DFT results

a learned potential, on a structure that the potential relaxed and DFT didn't run on La₂CuSiS (P6₃/mmc) finished: volume of the MLFF-optimized structure without DFT optimization = 22.62 Å³ per atom, MLIP formation energy (MLIP-relaxed structure, no DFT relaxation) = -1.393 eV per atom, ΔE_MLIP vs. competing phases (MLIP-relaxed, not DFT-relaxed) = -44 meV atom⁻¹
a learned potential, on a structure that the potential relaxed and DFT didn't run on ordered Mg₀.₅Zn₀.₅Se₂ (R3̄) finished: volume of the MLFF-optimized structure without DFT optimization = 21.15 Å³ per atom, MLIP formation energy (MLIP-relaxed structure, no DFT relaxation) = -0.783 eV per atom, ΔE_MLIP vs. competing phases (MLIP-relaxed, not DFT-relaxed) = 48 meV atom⁻¹
a learned potential, on a structure that the potential relaxed and DFT didn't run on Hf₄Si (hafnium silicide) (P4/mcc) finished: volume of the MLFF-optimized structure without DFT optimization = 21.03 Å³ per atom, MLIP formation energy (MLIP-relaxed structure, no DFT relaxation) = -0.251 eV per atom, ΔE_MLIP vs. competing phases (MLIP-relaxed, not DFT-relaxed) = 213 meV atom⁻¹
a learned potential, on a structure that the potential relaxed and DFT didn't run on Rb₄CaP (rubidium calcium phosphide) (P4/nmm) finished: volume of the MLFF-optimized structure without DFT optimization = 57.00 Å³ per atom, MLIP formation energy (MLIP-relaxed structure, no DFT relaxation) = -0.416 eV per atom, ΔE_MLIP vs. competing phases (MLIP-relaxed, not DFT-relaxed) = 38 meV atom⁻¹
a learned potential, on a structure that the potential relaxed and DFT didn't run on Ho₂BeAl₂B₇ (holmium beryllium aluminum boride) (Amm2) finished: volume of the MLFF-optimized structure without DFT optimization = 10.34 Å³ per atom, MLIP formation energy (MLIP-relaxed structure, no DFT relaxation) = -0.468 eV per atom, ΔE_MLIP vs. competing phases (MLIP-relaxed, not DFT-relaxed) = 37 meV atom⁻¹
a learned potential, on a structure that the potential relaxed and DFT didn't run on Dy2BiO4Cl (P4mm) finished: volume of the MLFF-optimized structure without DFT optimization = 16.10 Å³ per atom, MLIP formation energy (MLIP-relaxed structure, no DFT relaxation) = -2.920 eV per atom, ΔE_MLIP vs. competing phases (MLIP-relaxed, not DFT-relaxed) = 42 meV atom⁻¹
a learned potential, on a structure that the potential relaxed and DFT didn't run on Hf4Os7As6 (Im-3m) finished: volume of the MLFF-optimized structure without DFT optimization = 15.76 Å³ per atom, MLIP formation energy (MLIP-relaxed structure, no DFT relaxation) = -0.445 eV per atom, ΔE_MLIP vs. competing phases (MLIP-relaxed, not DFT-relaxed) = 163 meV atom⁻¹
a learned potential, on a structure that the potential relaxed and DFT didn't run on Cs₂Si₂Te₂S₃ (P2₁3) finished: volume of the MLFF-optimized structure without DFT optimization = 36.67 Å³ per atom, MLIP formation energy (MLIP-relaxed structure, no DFT relaxation) = -0.933 eV per atom, ΔE_MLIP vs. competing phases (MLIP-relaxed, not DFT-relaxed) = 40 meV atom⁻¹